DFT results

crystal; space group; case; method; remark; result; lab value
Al5Ag4(100) surface; P-1, #2; film thickness 8.1 Å; r²SCAN; -; "average nearest-neighbor distance 2.690 Å; vertical distance between the film's topmost and bottommost nuclei 7.114 Å; min. internuclear distance 2.666 Å"; -
W4CrSc; Cm, #8; -; HSE06; -; calculated energy gap 0.00 eV; -
Al5Cr2Hf; C2/m, #12; niobium substituting for hafnium, 1 of 4 replaced; PBEsol; doubtful; "density of states within about 0.4 eV of the Fermi energy 0.647 states/eV per atom; spin polarisation near the Fermi level 1.65 %; net μ_spin per cell 0.150 μB; largest on-site spin moment 2.040 μB"; -
UScS3; Cmcm; Sb substituting for S (site 1 of 2), 5.56% Sb; PBEsol; -; "density of states within about 0.4 eV of the Fermi energy 1.303 states/eV per atom; spin polarisation near the Fermi level 80.21 %; net μ_spin per cell 13.98 μB; largest on-site spin moment 2.019 μB"; -
AlPt8; -; thin film exposing the (100) face, film thickness ~8 Å, {110}-oriented with respect to the parent cubic axes, Ni in place of the outermost Pt; v2-sregTM; -; net magnetic moment μ 0.37 Bohr magnetons per atom; -
NiIn2; Fddd; (010) surface, 4.7 Å film; r²SCAN; -; γ_surf 0.87 J m⁻²; -
Ni3Au2CuSn6; P-3m1; (10-10) surface, 10.6 Å film; PBEsol; -; density of states within about 0.2 eV of the Fermi energy 0.534 states/eV per atom; -
ordered Ga0.75Al0.25P0.25Sb0.75; Pmm2, #25; neutral antisite antimony on the aluminum sublattice, 32 atoms per supercell, pure elements as reference; SCAN+rVV10; doubtful: it includes the strain energy of another functional's geometry; energy of formation 1.78 eV; -
AgBC4N4; P-43m, #215; chromium substituting for silver, 1 of 4 replaced; r²SCAN; -; net μ_spin per cell 5 μB; -
Np(100) surface; P4/nmm, #129; film thickness 6.8 Å; r2SCAN+SOC; -; density of states within about 0.2 eV of the Fermi energy 2.863 states/eV per atom; -
akimotoite (MgSiO3); -; -; HSE06; -; "calculated largest E_g near the Fermi energy 8.139 eV; calculated E_LUMO − E_HOMO 8.139 eV"; MgSiO3 (enstatite, Pbca): band gap 8.8 eV (300 K, normal-incidence specular reflectance)
VMo4; C2/m; (100) surface, 12.6 Å film; WC; doubtful: it includes the strain energy of another functional's geometry; γ_surf 3.16 J m⁻²; -
Sc3Ca2Li3; Amm2, #38; -; HSE12s; -; cell volume per atom 27.0 Å3/atom; -
Rh4LiSn7; P1; middle pair; LDA; -; density of states within about 0.4 eV of the Fermi energy 0.457 states/eV per atom; -
ordered In0.75Ga0.25Sb; I-42m, #121; -; r²SCAN; -; "length of lattice vector a 6.459 Å; c-axis length 12.85 Å"; -
TaTi8(110) surface; I4/mmm, #139; film thickness 18.4 Å; HSEsol; -; density of states within about 0.2 eV of the Fermi energy 1.288 states/eV per atom; -